Calculated properties

Task: estimate the PET-OMat-S (machine-learned potential) result for HfV2SnS8 [P2/m] (remark: doubtful: it includes the strain energy of another functional's geometry).
Answer: formation enthalpy -0.82 eV atom⁻¹

Q: What does MACE-MPA-0 (machine-learned potential) give for Zr₂FeAl₃ [P6₃/mmc, No. 194] (remark: not the ground state)?
A: The formation enthalpy is -0.49 eV atom⁻¹.

Q: What does r2SCAN give for Zr₃CN₂ [P6₃/mmc, No. 194]?
A: The formation enthalpy is -1.59 eV atom⁻¹.

Task: estimate the BEEF-vdW result for LuPt₂Al [Fm-3m, No. 225].
Answer: formation enthalpy -1.02 eV atom⁻¹

Task: estimate the HSE06 result for MoTiSnS6 [P3m1] (remark: doubtful: it includes the strain energy of another functional's geometry).
Answer: formation enthalpy -0.73 eV atom⁻¹

Task: estimate the LDA result for PbSnSe2 [Amm2] (remark: doubtful: it includes the strain energy of another functional's geometry).
Answer: formation enthalpy -0.44 eV atom⁻¹

Task: estimate the r2SCAN result for Hf₃V₂C₃N₂ [I4/mmm, No. 139].
Answer: formation enthalpy -1.17 eV atom⁻¹

Q: What does r2SCAN+D4 give for C₄H₉NSe₃ [P2₁2₁2₁, No. 19]?
A: The formation enthalpy is -0.03 eV atom⁻¹.

Task: estimate the r2SCAN result for Y₃CuAg₂Sn₃ [P-62m, No. 189].
Answer: formation enthalpy -0.55 eV atom⁻¹

Task: estimate the LDA result for C3H20N4O10 [Fmm2] (remark: doubtful: it includes the strain energy of another functional's geometry).
Answer: formation enthalpy -1.17 eV atom⁻¹

Q: What does r2SCAN give for MnNiAl₂ [P4/mmm, No. 123]?
A: The formation enthalpy is -0.50 eV atom⁻¹.

Q: What does AM05 give for Re₅In [Cmmm, No. 65]?
A: The formation enthalpy is 0.36 eV atom⁻¹.

Task: estimate the RPA@r2SCAN result for dihafnium selenide (Hf₂Se) [P6₃/mmc, No. 194].
Answer: formation enthalpy -0.92 eV atom⁻¹

Q: What does PBEsol give for BaNi₃ [R-3m, No. 166]?
A: The formation enthalpy is -0.01 eV atom⁻¹.

Q: What does r2SCAN give for Sr₂MnNbO₆ [Fm-3m, No. 225]?
A: The formation enthalpy is -3.00 eV atom⁻¹.

Task: estimate the MACE-MPA-0 (machine-learned potential) result for Li₂ReS₃ [R-3c, No. 167].
Answer: formation enthalpy -0.70 eV atom⁻¹